According to SevenNet-0 (machine-learned potential), ZnSnPbTe3 in I4mm has a lowest optical phonon frequency at Γ (imaginary shown as negative) of -83.34 cm-1.
At the r2SCAN+D4 level, Al4NAs3 in Amm2 shows a volume per atom of 19.0 A^3/atom.